Ba3Sr2ZnO6 [C2]
functional: DFT-HSE06
calculated Eg: 4.15 eV

CoB2O4 [C2/c], spins up-down-up-down
functional: DFT-r2SCAN
calculated Eg: 0.00 eV

Pb2SnHgS4 [P2/m]
functional: DFT-HSE06
calculated Eg: 0.00 eV

Be2Hg2ZnTe5 [I-4m2]
functional: DFT-HSE06
calculated Eg: 1.48 eV

BaPbAs [P21/m]
functional: DFT-r2SCAN
calculated Eg: 0.00 eV

SnPb5O8 [P-1]
functional: DFT-HSE06
calculated Eg: 3.48 eV

Ag4Sn3Se8 [R-3m], (11-20) in-plane biaxial strain of -1.6%
functional: DFT-r2SCAN
calculated Eg: 0.00 eV

Ti3W2Rh [I4/mmm], ordered I4/mmm structure with 67% unlike-atom pairs
functional: MS2
calculated Eg: 0.00 eV